- elementary step CH$_3$CH$_2$OH* → CH$_3$CH$_2$O* + H* on CH$_2$CHCH$_2$-covered Ir(111) with 2.9 preadsorbed CH$_2$CHCH$_2$ per nm², lateral cell area: 1.03 nm²: harmonic transition-state theory on RPBE//rev-vdW-DF2 (remark: any barrier to entering the layer is left out) log10 of the reactive uptake coefficient at 300 °C, excluding site blocking by the layer -16.7
- reaction Mo(N(CH$_3$)$_2$)4* → Mo(N(CH$_3$)$_2$)3* + N(CH$_3$)$_2$* on Mo(110) precovered with 11.4 Si per nm², lateral cell area: 1.75 nm²: harmonic transition-state theory on rev-vdW-DF2 (remark: this method missed its lab check on clean surfaces' barriers; the surface itself rearranges; DFT didn't follow the whole path; may be too fast, as any rise to the separated fragments isn't counted) log10 of the reaction probability per incident gas molecule at 300 °C 0.0
- the reaction Ru(cymene)(tmm)* → Ru(cyclo[C(C(CH3)2)CHCHC(CH3)CHCH])(tmm)* + H* on Ru(0001) precovered with 1.9 tmm per nm², 1.59 nm² cell, cymene: p-cymene, tmm: trimethylenemethane: harmonic transition-state theory on rev-vdW-DF2 (remark: this method missed its lab check on clean surfaces' barriers; the barrier may be too high, as the path starts above the reactants' lowest state; any barrier to entering the layer is left out; may be too fast, as any rise to the separated fragments isn't counted) log10 of the reactive uptake coefficient at 300 °C, excluding site blocking by the layer -4.7
- surface reaction RhH(CO)$_4$_ads → Rh(CO)$_4$_ads + H_ads on Rh(111) with 9.9 × 10¹⁴ cm⁻² of preadsorbed H, lateral cell area: 1.01 nm²: harmonic transition-state theory on optB88-vdW//rev-vdW-DF2 (remark: the same calculation in rev-vdW-DF2 missed its lab check on clean surfaces' barriers; may be too fast, as any rise to the separated fragments isn't counted) log10 of the reactive uptake coefficient at 300 °C, excluding site blocking by the layer 0.0
- dissociation of adsorbed MoCl$_4$ into adsorbed MoCl$_3$ and Cl on the H-covered, Si-terminated Mo$_3$Si(110) surface (14.8 H nm⁻²), lateral cell area: 1.35 nm²: harmonic transition-state theory on optB88-vdW//rev-vdW-DF2 (remark: the same calculation in rev-vdW-DF2 missed its lab check on clean surfaces' barriers; the saddle has no imaginary mode on a rigid slab; the layer rearranges into a higher form than its reference, and a lower one may exist; may be too fast, as any rise to the separated fragments isn't counted) log10 of the reactive uptake coefficient at 300 °C, excluding site blocking by the layer 0.0